YTa2Ge2 (I4/mmm, No. 139) by DFT-r2SCAN → bulk modulus 139 GPa
Ca3Pd2Zn7 (R-3m, No. 166) by DFT-r2SCAN → bulk modulus 68 GPa
Y2Rh4AlGe3 (P-4m2, No. 115) by DFT-r2SCAN → bulk modulus 151 GPa
La4AuO7 (C2/m, No. 12) by DFT-r2SCAN → bulk modulus 118 GPa